{"compound": "CuAu-ordered GaAlAs2", "system": "(100) plane strained biaxially by -1.5%", "method": "r2SCAN", "lowest optical phonon at the zone centre (negative if imaginary) [cm⁻¹]": 87.96, "mean lattice thermal conductivity at 300 K [W/(m K)]": 46.29, "lattice thermal conductivity across the c axis at 300 K [W/(m K)]": 48.36, "lattice thermal conductivity along the c axis at 300 K [W/(m K)]": 42.15, "mean lattice thermal conductivity at 300 K with a single isotope of each element [W/(m K)]": 47.13, "experiment": "unstrained Al0.5Ga0.5As (alloy, F-43m): thermal conductivity = 11 W/(m K) (alloy)"}
{"compound": "B20 NiSi", "space_group": "P213", "system": "+2.4% uniaxial strain along [111], other dimensions held", "method": "r2SCAN", "lowest optical phonon at the zone centre (negative if imaginary) [cm⁻¹]": 113.0}